{"formula": "Fm-3m Al(111) on P4/nmm CuMnAs(100), fit 2", "xc": "r²SCAN+rVV10", "W_sep [J/m^2]": 1.86, "shortest distance across the interface [Å]": 2.52, "work function of the film minus that of the substrate [eV]": -0.237}
{"formula": "orthorhombic InSbS₃(001) contacted by tetragonal TiAl(101)", "xc": "r²SCAN+rVV10 with HSE06 band edges", "remark": "this method failed a lab check: a barrier's change between two metals on one substrate", "φBn [eV]": 0.00672, "φBp [eV]": 2.15}
{"formula": "two-layer Nb₂SiTe₄", "xc": "r²SCAN+rVV10", "out-of-plane interlayer stiffness [GPa/nm]": 50.1, "interlayer sliding stiffness [GPa/nm]": 15.4, "vertical distance between the layers' facing surface atoms [Å]": 3.43}
{"formula": "F-43m NbFeSb(100) on C2/m Ga2O3(100)", "xc": "r²SCAN+rVV10", "W_sep [J/m^2]": 1.20, "shortest distance across the interface [Å]": 2.12, "interface dipole potential [eV]": -0.571}
{"formula": "sillenite Bi₁₂GeO₂₀(100)/rhombohedral BaSiF₆(101̄0) heterojunction", "xc": "r²SCAN+rVV10 with HSE06 band edges", "valence band step from the substrate to the film [eV]": 3.41, "conduction band step from the substrate to the film [eV]": -3.54}
{"formula": "orthorhombic CaZrO₃(010)/cubic GaAs(100) heterojunction, coincidence cell 2", "xc": "r²SCAN+rVV10 with HSE06 band edges", "valence band step from the substrate to the film [eV]": -3.19, "conduction band step from the substrate to the film [eV]": 1.13}
{"formula": "In₀.₀₆₂₅Al₀.₂₅Ga₀.₆₈₇₅As₀.₁₂₅P₀.₈₇₅/GaP₀.₇₅As₀.₂₅ heterojunction on GaAs(001)", "xc": "HSE06 + SOC", "conduction band step from the first layer to the second layer [eV]": 0.0744, "valence band step from the second layer to the first layer [eV]": -0.210, "calculated energy gap of the first layer [eV]": 1.79, "calculated energy gap of the second layer [eV]": 1.65}
{"formula": "monoclinic ordered BePbAs₀.₅P₁.₅", "sg": "C2", "xc": "DFT-r2SCAN", "volume per atom [Å³ per atom]": 21.5}
{"formula": "Ni(001) on TiO2(110) (rutile structure)", "xc": "r²SCAN+rVV10", "film–substrate separation [Å]": 1.37}
{"formula": "fcc Pt(100) grown on cubic LaSe(100)", "xc": "r²SCAN+rVV10", "W_sep [J/m^2]": 3.20, "shortest distance across the interface [Å]": 2.74, "work function of the film minus that of the substrate [eV]": 3.61}
{"formula": "cubic CdSe(110)/antifluorite K₂S(110) heterojunction", "xc": "r²SCAN+rVV10 with HSE06 band edges", "valence band step from the substrate to the film [eV]": 0.496, "conduction band step from the substrate to the film [eV]": -1.47}
{"formula": "Re on SiGe(110)", "xc": "DFT-r2SCAN", "γ_int [J/m^2]": 1.07}
{"formula": "P63/mmc Mo2GaC(0001) on I-42d CuAlTe2(103)", "xc": "r²SCAN+rVV10", "shortest distance across the interface [Å]": 2.55, "interface dipole potential [eV]": -0.511}
{"formula": "monolayer SnSe₂ stacked on monolayer HfS₂", "xc": "r²SCAN+rVV10 with HSE06 band edges", "conduction band step from the bottom layer to the top layer [eV]": -0.197}
{"formula": "tetragonal ThOTe(001) contacted by bcc Ta(100)", "xc": "r²SCAN+rVV10 with HSE06 band edges", "remark": "this method failed a lab check: a barrier's change between two metals on one substrate", "φBn [eV]": -0.244, "φBp [eV]": 0.785}
{"formula": "tetragonal thallium indium selenide", "sg": "I4/mcm", "xc": "DFT-r2SCAN", "density [g/cm³]": 6.87, "E_hull (compound itself excluded from the hull) [meV atom⁻¹]": -41, "cohesive energy per atom [eV/atom]": 3.06, "measured": "density = 7.18 g/cm³ (tetragonal, single crystal, 293 K)"}
{"formula": "Pm-3m ThTe(110) on P4/mbm Hf3Si2(100)", "xc": "r²SCAN+rVV10", "W_sep [J/m^2]": 2.18, "shortest distance across the interface [Å]": 2.80, "work function of the film minus that of the substrate [eV]": -0.789}
{"formula": "rhombohedral NaYS₂(101̄1)/orthorhombic MoO₃(100) heterojunction", "xc": "r²SCAN+rVV10 with HSE06 band edges", "valence band step from the substrate to the film [eV]": 2.59, "conduction band step from the substrate to the film [eV]": 2.56}
{"formula": "cubic Mg₂Ge(110) contacted by rutile IrO₂(100)", "xc": "r²SCAN+rVV10 with HSE06 band edges", "remark": "this method failed a lab check: a barrier's change between two metals on one substrate", "φBn [eV]": 0.0769, "φBp [eV]": 0.344}
{"formula": "cubic InP(110)/tetragonal GeO₂(110) heterojunction", "xc": "r²SCAN+rVV10 with HSE06 band edges", "valence band step from the substrate to the film [eV]": 2.32, "conduction band step from the substrate to the film [eV]": -0.0487}
{"formula": "tetragonal As4 Cd1 Ga2 Sn1", "sg": "I4̄2m", "case": "partner: Zn(0001), face: (1 1 0)", "xc": "a learned potential, on a structure that it relaxed and DFT didn't", "ML force field W_adh for the interface with Zn(0001) (MLFF-optimised structure, not re-optimised by DFT) [J/m^2]": 0.78, "wetting ratio Wad/2γ with Zn(0001) (ML potential at its own optimized geometry, not DFT-optimized)": 0.647}
{"formula": "In₀.₃₁₂₅Al₀.₆₈₇₅As₀.₃₁₂₅P₀.₆₈₇₅/AlP₀.₁₈₇₅As₀.₈₁₂₅ heterojunction on In₀.₁₂₅Ga₀.₈₇₅As(001)", "xc": "HSE06 + SOC", "conduction band step from the first layer to the second layer [eV]": -0.0193, "valence band step from the second layer to the first layer [eV]": -0.0683, "calculated energy gap of the first layer [eV]": 1.96, "calculated energy gap of the second layer [eV]": 1.88}
{"formula": "trigonal SiTe₂(101̄0) grown on cubic PbSe(111), coincidence cell 3", "xc": "r²SCAN+rVV10", "remark": "this method failed a lab check: work of separation", "W_sep [J/m^2]": 0.256}
{"formula": "P212121 KAs(001) on R-3m RbLaSe2(10-14)", "xc": "r²SCAN+rVV10 with HSE06 band edges", "valence band step from the substrate to the film [eV]": 1.76, "conduction band step from the substrate to the film [eV]": 0.231}